Computed values

We ran r2SCAN+U on Li2MnFeO4 [P-1] and found that its site magnetic moment (max.) is 3.93 Bohr magnetons, its μ$_{0M}$ is 0.00 T and its energy gain of the FM state over the most stable alternative spin configuration is -83 meV per magnetic atom. We ran GGA-PBE on CaIrSn$_{2}$ [Cmcm, orthorhombic] and found that its atomic volume is 22.8 Å³ per atom. When barium nitride (Ba$_{3}$N$_{2}$) [R$\bar{3}$c, rhombohedral] is calculated with r2SCAN+rVV10, the atomic volume is 26.0 Å³ per atom. When HoTa3WC5 [P63mc] is calculated with GGA-PBE, the rigidity modulus is 179.4 GPa and the modulus of elasticity is 444 GPa.